DFT results

Formula, Symmetry, System, Theory, Average B–N bond length over 3 bonds to the defect B [angstrom], Average O–Si bond length over 2 bonds to the defect O [angstrom]
β-Si3N4, "P63/m, no. 176", "complex formed by boron substituting for silicon and oxygen substituting for nitrogen, charge state 0, Cs symmetry", PBEsol at r2SCAN's lattice, 1.492, 1.656